Computed values

Within DFT (LDA), Nb3Ru (P4/mmm) is found to have an atomic volume of 16.1 Å³ per atom.
Ba3NBi (P63/mmc) was studied in DFT-r2SCAN, where its atomic volume equals 34.4 Å³ per atom.
Within DFT-PBEsol, Cs2MgSiTe4 (I-42m) is found to have an atomic volume of 36.4 Å³ per atom.
MgZn2O3 (I4/mmm) (+2.25% biaxial strain in the (001) plane) was studied in DFT-r2SCAN, where its atomic volume equals 9.8 Å³ per atom.